[r2SCAN meta-GGA] rhombohedral AlLaO₃ in R3̄c, No. 167, diffusion of interstitial Na, path: the lowest for long-range travel, charge +1 (remark: rough, as the host's stress is far from linear; it may have changed its form; not checked against measurements): E_m under [100] uniaxial stress at +1% strain (most favourable orientation) = 1.012 eV